Relaxed structures from a DFT study of the gas-phase silylation Sn(N(CH3)2)4 + Si2H6 → Sn(N(CH3)2)3(SiH3) + SiH3N(CH3)2

They can include metastable forms and fragments. Learned potentials proposed many of the starting structures.

A free molecule (6 C, 21 H, 3 N, 1 Si and 1 Sn atoms, singlet), relaxed in ωB97X-D3(BJ):
32
pbc="F F F"
Sn -0.098 -0.211 0.462
C 0.423 -1.079 -2.348
H -0.317 -0.279 -2.509
H 1.422 -0.68 -2.622
H 0.19 -1.897 -3.056
N 0.357 -1.552 -0.978
C 1.312 -2.602 -0.694
H 2.367 -2.296 -0.859
H 1.125 -3.486 -1.332
H 1.223 -2.935 0.354
C -2.849 -0.359 -0.702
H -3.536 -0.679 0.11
H -2.393 -1.261 -1.138
H -3.47 0.117 -1.484
N -1.819 0.554 -0.246
C -2.349 1.754 0.37
H -1.527 2.399 0.718
H -2.946 2.334 -0.359
H -3.01 1.543 1.238
C 1.191 2.232 -0.68
H 1.4 3.29 -0.432
H 2.008 1.884 -1.348
H 0.251 2.203 -1.253
N 1.067 1.437 0.526
C 2.273 1.422 1.325
H 2.538 2.445 1.656
H 2.131 0.815 2.234
H 3.155 1.016 0.785
Si -0.037 -1.36 2.724
H 1.334 -1.846 3.031
H -0.452 -0.404 3.783
H -0.966 -2.52 2.725
